First-principles data

Calculations on Cu3AgIn in Cm (at 20 GPa) with r2SCAN (remark: without LO-TO splitting) yield a top zone-centre optical mode of 253 cm⁻¹.